DFT results

| Crystal | Symmetry | Method | Surface energy [J/m2] |
|---|---|---|---|
| CSb3Zr5(10-10) surface | #193 | r²SCAN | 1.2 |
| AlAs8B15P8(001) surface | #5 | r²SCAN | 1.6 |